Calculated properties

ωB97M-V//PBE0-D3(BJ) predicts that gaseous [Au(triaz)]2 (triaz: 1,3-diisopropyltriazenido) has a ground-state spin multiplicity of 1.

ωB97M-V//ωB97X-D3(BJ) gives gaseous MoCp(CO)⁺ (cation of: carbonyl(cyclopentadienyl)molybdenum) a ground-state spin multiplicity of 3.

ωB97M-V//ωB97X-D3(BJ) gives gaseous ReI3 (name: rhenium triiodide) a ground-state spin multiplicity of 5.

ωB97M-V//PBE0-D3(BJ) gives gaseous Ag(thd) (thd: 2,2,6,6-tetramethyl-3,5-heptanedionato) a ground-state spin multiplicity of 1.

ωB97M-V//ωB97X-D3(BJ) gives gaseous OsBr2⁺ (cation of: osmium dibromide) a ground-state spin multiplicity of 6.

ωB97M-V//ωB97X-D3(BJ) predicts that gaseous Ru(allyl)Br(CO)2⁺ (cation of: (allyl)bromodicarbonylruthenium) has a ground-state spin multiplicity of 2.

ωB97M-V//ωB97X-D3(BJ) predicts that gaseous Nb(NtBu)(OH)2⁻ (anion of: (tert-butylimido)dihydroxoniobium) has a ground-state spin multiplicity of 1.

ωB97M-V//ωB97X-D3(BJ) gives gaseous Ru(acac)(CO)⁻ (anion of: (acetylacetonato)(carbonyl)ruthenium) (remark: a ground state's spin is unsure) a ground-state spin multiplicity of 3.

ωB97M-V//PBE0-D3(BJ) predicts that gaseous TaCl2 (remark: a ground state's spin is unsure) has a ground-state spin multiplicity of 4.

ωB97M-V//ωB97X-D3(BJ) gives gaseous Co(O2CH)2 (name: bis(formato)cobalt) a ground-state spin multiplicity of 4.

ωB97M-V//ωB97X-D3(BJ) predicts that gaseous TiHF⁻ (anion of: fluorohydridotitanium) (remark: a ground state's spin is unsure; spin-contaminated) has a ground-state spin multiplicity of 2.

ωB97M-V//ωB97X-D3(BJ) predicts that gaseous NiI2⁺ (rearranged, cation of: nickel diiodide) (remark: the ion may have a lower form) has a ground-state spin multiplicity of 2.

ωB97M-V//ωB97X-D3(BJ) predicts that gaseous BCl(AsH3) (name: (arsine)chloroboron) (remark: the neutral has a lower form) has a ground-state spin multiplicity of 1.

ωB97M-V//ωB97X-D3(BJ) predicts that gaseous Mo(C2H4)⁻ (anion of: (ethylene)molybdenum) (remark: a ground state's spin is unsure; spin-contaminated) has a ground-state spin multiplicity of 4.

ωB97M-V//ωB97X-D3(BJ) predicts that gaseous OsF3⁻ (anion of: osmium trifluoride) has a ground-state spin multiplicity of 5.

ωB97M-V//ωB97X-D3(BJ) predicts that gaseous MoMe⁻ (anion of: methylmolybdenum) has a ground-state spin multiplicity of 5.